[r2SCAN meta-GGA] Sn3MgCaS8 in R3m: crystal density = 3.57 g cm⁻³, cohesive energy = 3.77 eV/atom
[r2SCAN+rVV10] NbSeI3 in P2/c: net magnetic moment μ = 0.00 Bohr magnetons per atom
[optB86b-vdW] Ca3InGeI5 in P3m1: calculated bandgap = 0.45 eV
[r2SCAN meta-GGA] WOs in P4/mmm: net magnetic moment μ = 0.00 Bohr magnetons per atom
[r2SCAN meta-GGA] Ca2SbF4 in P-3m1: formation energy = -3.60 eV/atom
[r2SCAN+rVV10] CdHg2O3 in Ama2: formation energy = -0.73 eV/atom
[r2SCAN+rVV10] RbAlC2O6 in R-3m: formation energy = -2.10 eV/atom
[r2SCAN+U] Cs2CaMnF6 in P4/mmm: formation energy = -3.38 eV/atom